First-principles data

formula, space group, method, result
marcasite-type RuSb2, Pnnm, r²SCAN, elastic constant C44 53.4 GPa; elastic constant C55 102 GPa; elastic constant C66 123 GPa
tetragonal As₃Pd₄Sr₂Zn, P-4m2, r²SCAN, width of the hyperbolic region 0.00 eV; average imaginary part of the interband relative permittivity (800–2500 nm) 25